r2SCAN run on amorphous InGaZnO4 (cooled at 3 K/ps), O atom (bonded to 2 In and 2 Zn; 3.62 Å from the defect) at an O vacancy (charge 0; the missing O was bonded to 3 In; nearest metals In at 1.7 Å, In at 2.1 Å, In at 2.4 Å, Ga at 2.9 Å and Ga at 3.5 Å) (remark: not checked against measurements; a learned potential made the glass; with the core hole its sign may differ) finished: initial-state O 1s binding-energy shift (relative to its element's mean in the defect-free film) = -0.48 eV, initial-state O 1s binding-energy shift (relative to the same atom without the defect) = -0.28 eV